First-principles data

compound, space group, case, functional, remark, result
β-magnesium molybdate, -, "Si_O center (site 2 of 5), 1 in 32", DFT (r2SCAN), doubtful: two programs disagree under PBEsol, largest spin moment on one atom 0.425 μB
Mn2HfWO8, Cmmm, -, PBEsol+SOC, not the ground state, "largest spin moment on one atom 3.610 μB; largest orbital moment on one atom, in size 0.036 μB"
HgMnK2Cl6(110), P-1, 10.8 Å film, HISS, not the ground state, largest spin moment on one atom 4.590 μB
IrK4O4, C2/m, -, DFT (r2SCAN), -, largest spin moment on one atom 1.361 μB